Calculated properties

HfO₂ (amorphous, bare surface), Mo(CO)6 adsorbed, slab cell with a surface area of 1.19 nm² / r2SCAN+rVV10 (remark: one patch of a glass that a learned potential made) / molecular adsorption energy (negative if bound) -1.18 eV